DFT results

crystal  space group  theory  remark  energy of mixing from Ba3SrO4 and Pb3SrO4 in the Cmmm structure [meV/atom]
Ba₂PbSrO₄  No. 65  r2SCAN  doubtful: the cell and its end members may not have kept one structure  -2.001